Simulation summary

We ran SCAN on CuGaSeTe (I212121) (remark: doubtful: it includes the strain energy of another functional's geometry) and found that its formation energy is -0.38 eV per atom.

We ran DFT (PBEsol) on Co3Cu4 (Imm2) and found that its lowest optical phonon at the zone centre (negative if imaginary) is 72.78 cm⁻¹.